Calculated properties

(110) surface of silicon with every outermost atom terminated by a single hydrogen atom, etch step (*Si)(*SiH)2SiH + HCl(g) → (*Si)(*SiH)2SiCl + H2(g) (HCl replacing H), 1.25 nm² supercell | transition-state theory on HSE06-D3(BJ)//r2SCAN+rVV10 with a CCSD(T) cluster correction (remark: r2SCAN+rVV10 missed its lab check on barriers) | log10 of the rate of passage through the TS in s⁻¹ per free site from the gas-phase reactant at 1 Torr and 25 °C: -22.7 | log10 of the rate of passage through the TS in s⁻¹ per free site from the gas-phase reactant at 1 Torr and 250 °C: -11.5 | log10 of the rate of passage through the TS in s⁻¹ per free site from the gas-phase reactant at 1 Torr and 600 °C: -5.3 | log10 of the rate constant in s⁻¹ for passage from the adsorbed state through the TS at 25 °C: -15.6
low-cristobalite SiO2(101) with 4.9 single silanol groups per square nanometre, reaction O-SiH2(NHtBu)* + NH3 → O-SiH2(NH2)* + tBuNH2 (co-reactant's ligand exchange; following O-H* + SiH2(NHtBu)2 → O-SiH2(NHtBu)* + tBuNH2; the grafted Si is bonded to one O of the surface), surface cell area 1.63 nm² | transition-state theory on HSE06-D3(BJ)//r2SCAN+rVV10 (remark: r2SCAN+rVV10 missed its lab check on barriers; a higher saddle may lie on the way; a lower path may exist; the products lie above the transition state) | log rate (base 10, s⁻¹ per free site) with the gas at 1 Torr as the initial state, at 100 °C: -3.0 | log rate (base 10, s⁻¹ per free site) with the gas at 1 Torr as the initial state, at 200 °C: -2.2 | log rate (base 10, s⁻¹ per free site) with the gas at 1 Torr as the initial state, at 300 °C: -1.6 | log rate (base 10, s⁻¹ per free site) with the gas at 1 Torr as the initial state, at 400 °C: -1.2 | common logarithm of the rate constant in s⁻¹ for the adsorbed reactant to cross the barrier at 100 °C: -0.7 | common logarithm of the rate constant in s⁻¹ for the adsorbed reactant to cross the barrier at 200 °C: 1.9